According to r2SCAN+rVV10, the band of the O-H stretch of hydrogen-bonded OH bonded to Si (2 modes per cell) at the reacting site after the step O-MoCl4* + N2H4 → O-MoCl3(NHNH2)* + HCl (earlier: MoCl5 binds at O-H and loses Cl as HCl) on hydroxylated α-cristobalite SiO<sub>2</sub>(101) (single silanols, 4.9 OH/nm²) (1.6 nm² cell) (remark: such values missed their lab check in r2SCAN+rVV10; the product may have lower forms; rough for a hydrogen-bonded group) has a Morse-estimated fundamental ν<sub>01</sub> of 3358 1/cm.